{"formula": "strontium calcium ruthenium oxide (SrCaRu₂O₆)", "sg": "Imm2", "case": "+1.5% strain along the [100] axis, no transverse cell relaxation", "xc": "r2SCAN", "average nearest-neighbor distance [Å]": 2.072, "minimum first-shell coordination distance d_min of Ru [Å]": 1.975, "longest Ru bond length in the first coordination shell [Å]": 2.008}
{"formula": "vanadium tungsten niobium sulfide (VW₂NbS₈)", "sg": "Pmm2", "case": "(010)-plane biaxial strain: +1.5%, cell clamped out of plane", "xc": "PBE+D3(BJ)", "average nearest-neighbor distance [Å]": 2.400, "minimum first-shell coordination distance d_min of V [Å]": 2.365, "longest V bond length in the first coordination shell [Å]": 2.395}
{"formula": "TiCa₂SiO₆", "sg": "P4/mmm", "case": "-2.25% strain along the [001] axis, no transverse cell relaxation", "xc": "PBE", "average nearest-neighbor distance [Å]": 1.971, "minimum first-shell coordination distance d_min of Si [Å]": 1.772, "longest Si bond length in the first coordination shell [Å]": 1.863}
{"formula": "chromium niobium sulfide (CrNbS₄)", "sg": "P6̄m2", "case": "(0001)-plane biaxial strain: +1%, cell clamped out of plane", "xc": "rVV10", "remark": "doubtful", "average nearest-neighbor distance [Å]": 2.425, "minimum first-shell coordination distance d_min of Nb [Å]": 2.481, "longest Nb bond length in the first coordination shell [Å]": 2.481}
{"formula": "NbCo3", "sg": "Pm-3m", "case": "on the lattice of NbRu3", "xc": "PBEsol", "average nearest-neighbor distance [Å]": 2.723, "mean Co-site bond distance (CN = 12) [Å]": 2.723}
{"formula": "manganese titanate-II", "case": "(0001)-plane biaxial strain: +3%, cell clamped out of plane", "xc": "r2SCAN", "average nearest-neighbor distance [Å]": 1.936, "minimum first-shell coordination distance d_min of Ti [Å]": 1.878, "longest Ti bond length in the first coordination shell [Å]": 1.878}
{"formula": "Y2LuScO6", "sg": "P3m1", "case": "+1.5% biaxial strain in the (0001) plane, other dimensions held", "xc": "PBE", "average nearest-neighbor distance [Å]": 2.237, "minimum first-shell coordination distance d_min of Y [Å]": 2.180, "longest Y bond length in the first coordination shell [Å]": 2.628}
{"formula": "Ga₆TeSe₂S₃", "case": "two-dimensional (2D) nanosheet, -0.8% uniaxial strain along the shortest lattice vector", "xc": "r2SCAN", "average nearest-neighbor distance [Å]": 2.416, "geometric thickness (center to center of the outermost atoms) [Å]": 4.867, "minimum first-shell coordination distance d_min of Se [Å]": 2.429, "longest Se bond length in the first coordination shell [Å]": 2.436, "transverse in-plane strain ε_trans [%]": 0.204}
{"formula": "CdPSe₃", "case": "two-dimensional (2D) nanosheet, in-plane εxx = εyy = +1%", "xc": "PBEsol", "average nearest-neighbor distance [Å]": 2.325, "geometric thickness (center to center of the outermost atoms) [Å]": 3.508, "minimum first-shell coordination distance d_min of Cd [Å]": 2.804, "longest Cd bond length in the first coordination shell [Å]": 2.847}
{"formula": "NiAs-type CrTe", "sg": "P63/mmc", "case": "+2% biaxial strain in the (0001) plane, other dimensions held", "xc": "PBE", "remark": "not the ground state", "average nearest-neighbor distance [Å]": 2.866, "minimum first-shell coordination distance d_min of Cr [Å]": 2.866, "longest Cr bond length in the first coordination shell [Å]": 3.001}
{"formula": "indium scandium aluminum antimonide (InScAl₂Sb₄)", "sg": "Pmm2", "case": "at the lattice parameters of InGaAl₂Sb₄", "xc": "PBEsol", "average nearest-neighbor distance [Å]": 2.669, "mean Sc-site bond distance (CN = 4) [Å]": 2.770}
{"formula": "intermetallic LaGa₂", "sg": "P6/mmm", "case": "at the lattice parameters of LaCu₂", "xc": "PBEsol", "average nearest-neighbor distance [Å]": 2.680, "mean Ga-site bond distance (CN = 3) [Å]": 2.471}
{"formula": "In2GaAlSe6", "case": "sheet, +6% biaxial strain in its plane", "xc": "PBEsol", "average nearest-neighbor distance [Å]": 2.488, "geometric thickness (center to center of the outermost atoms) [Å]": 3.126, "minimum first-shell coordination distance d_min of Se [Å]": 2.337, "longest Se bond length in the first coordination shell [Å]": 2.742}
{"formula": "titanium diselenide (TiSe₂)", "case": "two-dimensional (2D) nanosheet, at the lattice parameters of SnSe₂", "xc": "PBEsol", "average nearest-neighbor distance [Å]": 2.604, "geometric thickness (center to center of the outermost atoms) [Å]": 2.798, "mean Ti-site bond distance (CN = 6) [Å]": 2.604}
{"formula": "GeBi2Sb2Te7", "sg": "P-3m1", "case": "-3.6% biaxial strain in the (0001) plane, other dimensions held", "xc": "rev-vdW-DF2", "average nearest-neighbor distance [Å]": 3.008, "minimum first-shell coordination distance d_min of Bi [Å]": 3.035, "longest Bi bond length in the first coordination shell [Å]": 3.200}
{"formula": "LiF₂H", "sg": "R3̄m", "case": "(0001)-plane biaxial strain: +2%, cell clamped out of plane", "xc": "PBE", "average nearest-neighbor distance [Å]": 1.381, "minimum first-shell coordination distance d_min of Li [Å]": 2.075, "longest Li bond length in the first coordination shell [Å]": 2.075}
{"formula": "Zn₆S₅Se", "sg": "P3m1", "case": "(0001)-plane biaxial strain: +1.5%, cell clamped out of plane", "xc": "PBEsol", "average nearest-neighbor distance [Å]": 2.345, "minimum first-shell coordination distance d_min of S [Å]": 2.327, "longest S bond length in the first coordination shell [Å]": 2.360}
{"formula": "zirconium iron telluride (Zr₆FeTe₂)", "sg": "P6̄2m", "case": "sheared by +0.75% between the [0001] and [112̄0] axes", "xc": "r2SCAN", "average nearest-neighbor distance [Å]": 2.800, "minimum first-shell coordination distance d_min of Zr [Å]": 2.580, "longest Zr bond length in the first coordination shell [Å]": 3.605}
{"formula": "PtMn3", "sg": "Pm-3m", "case": "on the lattice of PtNi3", "xc": "PBEsol", "average nearest-neighbor distance [Å]": 2.546, "mean Mn-site bond distance (CN = 12) [Å]": 2.546}
{"formula": "lead zirconium tin oxide (Pb₂ZrSnO₆)", "sg": "Pmm2", "case": "at the lattice parameters of Pb₂TiSnO₆", "xc": "PBEsol", "average nearest-neighbor distance [Å]": 2.095, "mean Zr-site bond distance (CN = 5) [Å]": 2.015}
{"formula": "CaCdBr4", "sg": "P2/m", "case": "+3% uniaxial strain along [001], other dimensions held", "xc": "PBE+D3(BJ)", "average nearest-neighbor distance [Å]": 2.836, "minimum first-shell coordination distance d_min of Ca [Å]": 2.886, "longest Ca bond length in the first coordination shell [Å]": 2.933}
{"formula": "In₂PAs", "sg": "Cm", "case": "+2% strain along the [100] axis, no transverse cell relaxation", "xc": "PBE", "average nearest-neighbor distance [Å]": 2.630, "minimum first-shell coordination distance d_min of P [Å]": 2.598, "longest P bond length in the first coordination shell [Å]": 2.630}
{"formula": "barium tin oxide (BaSnO₂)", "sg": "R3m", "xc": "PBE", "remark": "doubtful", "average nearest-neighbor distance [Å]": 2.277}
{"formula": "AlInPAs", "sg": "Pmm2", "case": "sheared by +1.5% between the [100] and [001] axes", "xc": "PBEsol", "average nearest-neighbor distance [Å]": 2.448, "minimum first-shell coordination distance d_min of As [Å]": 2.460, "longest As bond length in the first coordination shell [Å]": 2.607}